First-principles data

r2SCAN run on Li₂Cu₂In₈As₃PS₈ (Pm) finished: energy of mixing from LiCuIn4As2S4 and LiCuIn4P2S4 in the Pmn21 structure = 0.043 meV/atom
r2SCAN run on LiCuIn₄AsPS₄ (Pmn2₁) finished: energy of mixing from LiCuIn4As2S4 and LiCuIn4P2S4 in the Pmn21 structure = 1.798 meV/atom